r2SCAN+rVV10 gives InAlNbSe5 in P63mc a mass per unit volume of 5.30 g/cm^3, an energy relative to the most stable decomposition products of 99 meV atom⁻¹, a cohesive energy of the solid of 4.14 eV per atom and a density of states at the Fermi energy of 0.11 per eV per atom.